## Cd-Pd-Au compound CdPd6Au (P4/mmm)
SevenNet-0 (machine-learned potential) results
shear modulus (Hill average): 28.94 GPa
Young's modulus (Hill average): 81.35 GPa
elastic constant C11: 159.8 GPa
elastic constant C12: 135.2 GPa
elastic constant C13: 134.2 GPa
elastic constant C33: 165.0 GPa

## potassium platinum carbide K2PtC2 (P-3m1)
DFT-PBE results
lowest optical phonon at the zone centre (negative if imaginary): 51.97 cm⁻¹

## Si11C (Cm)
DFT-r2SCAN results
lattice constant a: 13.85 Å
lattice constant b: 3.699 Å
lattice constant c: 8.899 Å
density: 2.435 g/cm³
mean distance to the nearest neighbour: 2.206 Å
β of the conventional cell: 106.2 °

## Ni2PAs (C2/m), +2.4% biaxial strain in the (100) plane
DFT-PBEsol results
calculated band gap: 0.0 eV

## Pd5Ge2Si3 (C2/m), under an applied pressure of 6 GPa
DFT-PBE results
remark: doubtful: the average over energy may be far from the value at the Fermi level itself, and can even change the other way
density of states within about 0.2 eV of the Fermi level: 0.322 states/eV per atom

## hafnium zirconium titanium nitride HfZr2TiN4 (Pmm2)
MACE-MPA-0 (machine-learned potential) results
volume: 12 Å³ per atom

## NbMo3S7Se (P3m1), biaxially strained by -0.5% in the (0001) plane
GFN1-xTB (tight binding) results
remark: doubtful: it relaxed to a cell whose proportions differ from the given one's by over 8%
calculated band gap: 0.0 eV

## scandium indium gallium oxide ScIn2GaO6 (R3), +2% axial strain along [1-100] at fixed cross-section
DFT-PBEsol results
electron effective mass: 0.27 electron masses

## novgorodovaite (CaCH2O3Cl), biaxially strained by -0.5% in the (001) plane
DFT-r2SCAN results
remark: doubtful
electron effective mass: 3.42 electron masses

## Rh-Co-Al compound RhCoAl2 (P4/mmm)
LAK results
calculated band gap: 0.0 eV

## tungsten molybdenum telluride WMoTe4 (P-6m2)
optB88-vdW results
volume: 27 Å³ per atom

## W6CoCu (Pm-3)
DFT (LDA) results
magnetic moment: 0.1 μB per atom